{"compound": "nickel silicide NiSi", "space_group": "Pnma", "system": "randomly distributed substitutional C on Si sites, Si-site fraction 6%, overall site fraction 3.1/100", "method": "r2SCAN on PBEsol geometries", "approximate percentage of the projected density of states at E_F on Ni atoms [%]": 80, "approximate percentage of the projected density of states at E_F on Si atoms [%]": 17, "approximate percentage of the projected density of states at E_F on C atoms [%]": 2}